bismuth oxytelluride (#139), strained +4.5% in shear between [100] and [001] | r2SCAN | strain energy per atom: 3.063 meV per atom | shearing stress (τ): 1.105 GPa